Q: What does r2SCAN give for TiMn4Co8Si3 (space group Pm-3m)?
A: The ΔH_f is -0.44 eV per atom.

Task: estimate the r2SCAN+rVV10 result for ZrP2 (zirconium diphosphide) (space group Pnma).
Answer: ΔH_f -1.11 eV per atom